First-principles data

DFT (PBEsol) predicts that B_C in beta-Mn-type Mo3Al2C (1 in 4) has a substitution energy of -0.11 eV.
optB88-vdW predicts that a sheet of 24H-CdI2 (P3m1) (4 layers) has a cleavage energy of 0.25 J/m2.
DFT-LDA predicts that an isolated sheet of FeC2N2Te2 (C2/m) (1 layer) has a theoretical smallest direct gap of 0.895 eV.
PET-OMat-S (machine-learned potential) gives a (11-20) slab of InGa3C3 (P-6m2) (8.6 Å film) a surface energy of 1.24 J/m2.
r2SCAN meta-GGA gives a (11-20) slab of WC-type NbN (P-6m2) (7.3 Å film) a surface energy of 3.18 J/m2.
DFT-LDA gives Al_Sn (site 2 of 3) in Sn3Ge3N8 (Pm) (1 in 6) a lattice constant a of 8.299 Å, a lattice constant b of 3.195 Å, a lattice constant c of 8.410 Å, a mean distance from the doped site to its 4 nearest neighbours of 1.848 Å and a change in volume per atom of -2.009 %.
r2SCAN+rVV10 predicts that Sb_As[0] in InGa3As2Sb2 (Amm2) (32-atom cell, from the pure elements) (remark: doubtful: it includes the strain energy of another functional's geometry) has a formation energy of 0.15 eV.
PET-MAD-S 1.6 (machine-learned potential) predicts that Au3AlGa2Te6 (Cm) has a volume of 30.8 Å³/atom.
WC gives TiVCo2Si2 (P21/m) a theoretical band gap of 0.00 eV.
DFT (PBE) predicts that a (110) slab of PtCuO2 (Pmna) (4.9 Å film) has a density of states within about 0.2 eV of the Fermi level of 0.633 states/eV per atom.
DFT-LDA predicts that an isolated sheet of CoC2N2S2 (C2/m) (3 layers) has a largest spin moment on one atom of 0.771 μB.
MACE-MPA-0 (machine-learned potential) predicts that Al substituting for Si (site 4 of 4) in W3MoSi8 (P2/m) (1 in 16) has a substitution energy of 0.30 eV.
DFT-LDA predicts that an isolated sheet of SbVSe4 (P2/m) (1 layer) (remark: doubtful: it includes the strain energy of another functional's geometry) has a formation energy of -0.32 eV/atom.
RPBE gives CsK3Na4Se4 (P-43m) (remark: doubtful: it includes the strain energy of another functional's geometry) an energy of mixing from KNaSe and CsNaSe in the F-43m structure of 7.087 meV/atom.
DFT (PBEsol) predicts that a (110) slab of CSi2 (Imma) (7.6 Å film) has a work function of 4.58 eV.
r2SCAN+rVV10 predicts that Sb8Te3Se2S7 (Pm) has a mean electron effective mass of 0.30 m_e.